Calculated properties

Q: What does r2SCAN+rVV10 give for a Cl atom (in Cl4Ta; bonded to Ta, and to Pt of the surface; one of 2 alike) of the adsorbed product of the step TaCl5 → TaCl4* + Cl* on bare (111)-oriented platinum surface (θ = 0.94 nm⁻²) (remark: the program warned about the relaxation's electronic state; the product may have lower forms)?
A: The r(Cl-Ta) is 2.54 Å, the length of the Cl-Pt bond to the substrate is 2.39 Å and the height along the surface normal, measured from the adsorbate-free slab's topmost heavy atom is 2.5 Å.

Q: What does G0W0@ωB97X-D3(BJ)//ωB97X-D3(BJ) give for gaseous In(OH)(Me-amd)2 (name: bis(N,N'-dimethylacetamidinato)(hydroxo)indium) (remark: not checked against measurements)?
A: The BE of occupied level 20 (levels counted from the highest, degeneracies grouped) is 23.3 eV, the BE of occupied level 21 (levels counted from the highest, degeneracies grouped) is 23.7 eV, the BE of occupied level 22 (levels counted from the highest, degeneracies grouped) is 26.4 eV, the BE of occupied level 23 (levels counted from the highest, degeneracies grouped) is 28.4 eV and the BE of occupied level 24 (levels counted from the highest, degeneracies grouped) is 28.9 eV.

Q: What does LAK on r2SCAN geometries give for an O atom (bonded to 1 Ga and 3 Zn; 2.75 Å from the defect) at an O vacancy holding two H (charge +2; as one H on metal and a hydroxyl; the missing O was bonded to 2 In and 1 Ga; nearest metals Ga at 1.8 Å, In at 2.3 Å, In at 2.4 Å, Zn at 3.4 Å and Zn at 3.7 Å) in amorphous In-Ga-Zn oxide (In:Ga:Zn = 5:1:6) (remark: such values missed their lab check; a learned potential made the glass)?
A: The electric quadrupole coupling constant C_Q of the O-17 nucleus is 1.81 MHz.

Q: What does r²SCAN give for the (O_i + Zr_Y) complex in cubic yttrium oxide (q = +1, point group C1)?
A: The length of the defect's O-O bond is 1.475 Å and the total spin magnetic moment is 0 μB.

Q: What does optB88-vdW//rev-vdW-DF2 give for the surface reaction SiH2I2* → SiH2I* + I* on silicon-terminated TaSi2(10-12) precovered with 3.9 N(CH3)2/nm² (cell cross-section 1.53 nm^2) (remark: the same calculation in rev-vdW-DF2 missed its lab check on clean surfaces' barriers; the layer rearranges into a higher form than its reference, and a lower one may exist; only an estimate, as no saddle converged; it binds differently on the clean surface)?
A: The coverage-induced shift of the transition-state energy from its clean-surface value, both relative to the gas phase is 1.19 eV.

Q: What does rev-vdW-DF2 give for Al(N(CH3)2)3 adsorbed on Al/Ru-terminated RuAl(110)?
A: The ΔZPE_ads is -0.01 eV, the sum of net atomic Bader charges over the adsorbate is 0.16 e, the work function shift on adsorption at 1 adsorbate per 1.77 nm² is -0.84 eV and the wavenumber of the stiffest harmonic adsorbate mode is 3109 1/cm.

Q: What does ωB97M-V/C-PCM//B3LYP-D4 give for the aqueous cleavage of the Ge-H bond of GeH(SiH3)2-H (a cluster model of SiGe) by OH⁻ with N(CH3)4⁺ (3 further explicit waters, etchant at 1 mol/L, its parts already together, direct path with no adduct) (remark: this method missed its lab check; the change with temperature is unreliable; rough, as its top isn't a saddle; ωB97M-V's barriers for Ge and SiGe are far above those from measured etch rates)?
A: The base-10 logarithm of the per-bond Eyring rate in s⁻¹ at 80 °C and a pre-associated etchant concentration of 1 mol L⁻¹ is -7.4.

Task: estimate the transition-state theory on r2SCAN+rVV10 with PBEsol's prefactor result for Fe/Ti(0001) (single adatom, B step, triangular microfacet) (remark: this method missed its lab check on barriers; the adatom is metastable, as it's lower once it enters or rearranges the surface; functionals disagree on its spin; the prefactor is assumed, and may be tenfold off).
Answer: push-out rate per path for descending the step at 25 °C 1.8e+09 s⁻¹, push-out rate per path for descending the step at 100 °C 7.8e+09 s⁻¹, push-out rate per path for descending the step at 250 °C 4.2e+10 s⁻¹ and push-out rate per path for descending the step at 400 °C 1.1e+11 s⁻¹

Q: What does r2SCAN+rVV10 give for the reaction O-H* + InMe3 → O-InMe2* + CH4 (first ligand exchange) on AlN(10-10), with one OH on each top Al and one H on each top N (0.93 nm² cell) (remark: not checked against measurements)?
A: The adsorption energy before reaction (negative if bound) is -1.00 eV, the reaction energy with both reactants and products at infinite separation is -1.86 eV, the reaction energy to the adsorbed product state, referenced to the separated reactants, before desorption is -2.02 eV and the product desorption energy is 0.15 eV.

Task: estimate the HSE06+D3(BJ)//r2SCAN+rVV10 result for Co_2 on hydroxylated monoclinic HfO2(-111), terminal OH density 2.3 nm⁻², bridging OH density 2.3 nm⁻² (lowest-energy geometry found, no chemical reaction with the support) (remark: the same calculation in r2SCAN+rVV10 missed its lab check).
Answer: −E_form per atom of the adsorbed cluster, relative to isolated adatoms (positive = stable) 0.72 eV, dissociation energy for loss of one atom as an isolated adatom 1.44 eV and binding energy per atom relative to free atoms (positive = bound) 2.04 eV

Task: estimate the r2SCAN on HSE06 geometries result for the (Mg_Zn + Li_Zn) complex in zincite (zinc oxide) (charge 0, spin 1/2, about Cs symmetry, nucleus: Zn with 4 O at 1.94 to 2.01 Å, 2.01 Å from the atom with the most spin, mean of 2 alike).
Answer: eQV_zz/h (⁶⁷Zn) 11.6 MHz and site spin magnetisation (Voronoi-cell integration) 0.012 electrons

Q: What does ωB97M-V//r2SCAN+rVV10 with a CCSD(T) cluster correction give for the reaction O-H* + O-GeH3* → (O)2GeH2* + H2 (later ligand exchange; following O-H* + Ge2H6 → O-GeH3* + GeH4; the grafted Ge is bonded to one O of the surface; GeH3 = germyl) on amorphous SiO2 with 4.1 OH per nm² (1.45 nm² cell) (remark: r2SCAN+rVV10 missed its lab check on barriers; may be largely strain; one patch of a glass that a learned potential made)?
A: The E_act is 2.28 eV and the barrier for the back reaction of the adsorbed products is 1.85 eV.

Task: estimate the r²SCAN result for germanium telluride in R3m (polar rhombohedral structure, in biaxial tension in (11-20), equal strains in the plane, free along its normal) (remark: not checked against measurements; in r2SCAN an instability sets in before the peak).
Answer: ideal biaxial strength (first maximum of the true stress) 3.60 GPa, in-plane equibiaxial strain ΔL/L0 at the stress peak 12 % and ideal biaxial strength normalised to the biaxial modulus (σ_max/M) 0.051

Q: What does r2SCAN+rVV10 give for monoclinic (P21/c) Hf0.75Zr0.25O2 with Gd on 12.5% of the cation sites and compensating vacancies on 3.12% of the O sites (stress-free, one quasi-random Hf21Zr7Gd4O62 cell)?
A: The crystallographic density is 8.832 g/cm³ and the effective frequency of the polar lattice vibrations is 333 1/cm.

Q: What does r2SCAN with HSE06 band edges + a hydrogenic model with r2SCAN's band mass give for the point defect La_Zn in Zn4SeS3 in P-43m (chemically ordered alloy, growth conditions giving the lowest formation energy, Δμ(La) = -3.35 eV, Δμ(Zn) = -0.01 eV with respect to elemental La and Zn) (remark: not converged with the cell's size; not checked against measurements)?
A: The E_form at the VBM (q = 0) is 3.17 eV.

Q: What does RPBE//rev-vdW-DF2 give for MoO2Br2 adsorbed on Si-terminated tetragonal MoSi2(112) precovered with 6.5 Br per nm² (1.24 nm² cell) (remark: the layer has a lower arrangement that the search missed; a rough estimate, and no saddle)?
A: The energy barrier for the molecule to penetrate the adlayer, relative to the gas phase is 1.14 eV.

Task: estimate the r2SCAN+rVV10 on rescaled rev-vdW-DF2 geometries result for a single Ga impurity on a subsurface Ni site 3.4 Å deep in ferromagnetic Ni(100) (remark: the same calculation in rev-vdW-DF2 missed its lab check on pure metals).
Answer: Ga_Ni defect formation energy with chemical potentials from gas-phase GaH3 minus 3/2 H2 for Ga and the ferromagnetic elemental solid for Ni -2.50 eV and E_segr from a like site at 5.2 Å depth to this site (negative if exothermic) 0.04 eV

Q: What does r2SCAN on HSE06 geometries give for the (Li_i + Mn_Ga) complex in wurtzite gallium nitride in P6_3mc (charge 0, spin 5/2, about Cs symmetry, nucleus: Mn with 4 N at 1.99 to 2.15 Å and 1 Li at 2.31 Å, part of the defect and with the most spin)?
A: The site spin magnetisation (Voronoi-cell integration) is 4.437 electrons.

Q: What does PBEsol ΔSCF on HSE06+D3(BJ) geometries give for a Sn atom (bonded to 4 O at 2.06 to 2.14 Å and 1 Al at 2.66 Å; 1.9 Å from the defect's centre; 2.0 Å into the SnO from the interface) at a regular Sn-Al bond with added H (charge +1; 0.3 Å into the SnO from the interface) in a stack of amorphous-Al2O3/SnO(001) stack (remark: atoms' shifts narrowly missed their lab check; one small model of the interface; the passivant doesn't stay bonded at the defect; the named bond stays whole, and another breaks)?
A: The EB(Sn 3d, with defect) − EB(Sn 3d, same atom without defect) is 0.07 eV, the contribution of initial-state effects to the tin 3d XPS shift compared with the same atom without the defect is 0.07 eV and the core-hole screening contribution to the Sn 3d shift with respect to the same atom in the absence of the defect is 0.00 eV.

Task: estimate the HSE result for the (P_Si + La_Hf) complex in zircon-type hafnium silicate (energetically preferred configuration in each charge state) (remark: not checked against measurements).
Answer: (+/0) level relative to the valence band maximum 0.09 eV, rate of change with pressure of ET − EV for the (+1/0) level 7 meV/GPa and ∂(E_CBM − ε(+1/0))/∂P 18 meV/GPa

Q: What does r²SCAN give for the point defect Fe_i in ferroelectric lithium tantalate in R3c (remark: a lower state may be missing)?
A: The number of unpaired electrons in the +6 charge state is 4, the number of unpaired electrons in the 0 charge state is 2, the number of unpaired electrons in the -2 charge state is 0.0, the m_loc(Fe), q = +6, PAW-sphere projection is 2.47 μB and the m_loc(Fe), q = 0, PAW-sphere projection is 2.71 μB.

Task: estimate the r²SCAN result for a single He atom inserted into amorphous Ti35Al15N50 (in one cell, at the highest saddle of the easiest endless path, with nearby atoms Ti 1.81, Ti 1.93, N 2.02, N 2.08 Å away, without zero-point energy) (remark: not checked against measurements; for H in metallic glasses such barriers are mostly above the measured ones; a learned potential made the glass).
Answer: activation energy of permeation per atom, from He gas 2.88 eV and activation energy for diffusion Qd 1.97 eV

Q: What does HSE06 on r2SCAN geometries give for an O atom (bonded to 3 In and 1 Ga; to 3 In without the defect; 2.46 Å from the defect) at interstitial H (charge -1; as H on metal; nearest metals Ga at 1.5 Å, Ga at 1.7 Å, Ga at 2.9 Å, In at 3.0 Å and In at 3.3 Å) in a-InGaO (In:Ga = 1:1) (remark: such values missed their lab check; a learned potential made the glass; usually not the lowest form at this charge)?
A: The electric quadrupole coupling constant C_Q of the O-17 nucleus is 3.32 MHz.

Task: estimate the PBE0-D3(BJ)//ωB97X-D3(BJ) result for the gas-phase silylation InF3 + SiHCl3 → In(SiCl3)F2 + HF (remark: not checked against measurements).
Answer: singlet TS enthalpy relative to isolated reactants (T = 298 K) 69.4 kJ/mol

Task: estimate the r²SCAN result for a Ga dangling bond back-bonded to three N atoms near the SiO2/GaN(1-100) interface (0.7 Å into the GaN from interface 2, total charge 0, reaction: Ga• + HF → Ga-F + H) (remark: one path at one site in one model; an end point may not be fully relaxed; more than one step, with one saddle converged; not checked against measurements).
Answer: saddle-point energy relative to the neutral dangling bond and HF at infinite separation 1.30 eV

Q: What does PBEsol on HSE06 geometries give for Ga on Si's site next to interstitial Ni in diamond cubic Si in Fd-3m (charge 0, spin 1/2, about Cs symmetry, nucleus: Si with 4 Si at 2.34 to 2.46 Å and 1 Ni at 2.36 Å, 2.36 Å from the atom with the most spin, mean of 2 alike)?
A: The site spin magnetisation (Voronoi-cell integration) is 0.013 electrons.

Task: estimate the HSE06 (partly with r2SCAN force constants) + T-matrix and Boltzmann transport result for the point defect C_Te in zinc-blende ZnTe (1E20 defects/cc, defect charge -2, free-carrier scattering off) (remark: the same calculation in r2SCAN missed its lab check on dopants that give free carriers).
Answer: phonon thermal conductivity at 300 K with the defect's mass mismatch but unchanged force constants 14.5 W m⁻¹ K⁻¹

Q: What does r2SCAN with HSE06 band edges give for Mn on Al's site in GaAl7N8 in Cm (an ordered alloy, on the 4b site with 4 N neighbours at a mean 1.89 Å) (remark: this method missed its lab check)?
A: The most positive thermodynamically stable charge state is 2 e and the minimum stable charge state is -1 e.

Task: estimate the LC-ωPBE-D3(BJ)/SMD//B3LYP-D4 result for the wet-etch step in which H3PO4 in water breaks the Si-O bond of the SiO2 cluster model SiF3-OSiF3 (microsolvated by 3 extra waters, 1 mol/L etchant, associative route) (remark: this method missed its lab check; the change with temperature is unreliable).
Answer: log10(k_Eyring/s⁻¹) per bond at 80 °C with 1 mol/L etchant 6.4 and log10(k_Eyring/s⁻¹) per bond at 160 °C with 1 mol/L etchant 5.5

Task: estimate the r²SCAN result for interstitial C at the Al-terminated θ-CuAl2(001)/N-terminated WC-type TaN(0001) coincidence interface (interfacial solute density of one atom per 1.08 nm², 3:15 surface cells in coincidence at 15°, TaN side strained by 0.1% and -3.7%) (remark: not checked against measurements; an idealized interface, with no sites tried inside the TaN; the fracture surfaces are metastable; the conductor would break within itself first).
Answer: bulk-to-free-surface segregation energy of an interstitial solute, bulk CuAl2 to TaN fracture surface (negative ⇒ segregation favoured) -0.34 eV

Q: What does LAK on r2SCAN geometries give for a Ga atom (bonded to 4 O; 3.55 Å from the defect) at an O vacancy holding two H (charge +2; as one H on metal and a hydroxyl; the missing O was bonded to 2 Ga and 1 Zn; nearest metals Ga at 1.7 Å, Zn at 2.0 Å, Ga at 2.5 Å, Zn at 2.9 Å and Ga at 3.1 Å) in a-GaZnO (Ga:Zn = 2:1) (remark: such values missed their lab check; a learned potential made the glass; includes a lasting rearrangement of the glass)?
A: The quadrupole interaction constant C_Q of the ⁷¹Ga nucleus is 9.8 MHz.

Q: What does HSE give for the (F_O + Al_Zr) complex in monoclinic zirconia in P2_1/c (charge +1, spin 1/2, on the O site with 3 Zr at a mean 2.09 Å, about C1 symmetry, nucleus: Zr with 7 O at 2.03 to 2.32 Å, 2.13 Å from the atom with the most spin) (remark: a lower, rearranged state exists; the isotropic part lacks core polarization)?
A: The Zr-91 spin-dipolar hyperfine constant A_dip (A∥ = A_iso + 2A_dip) is 0.58 MHz.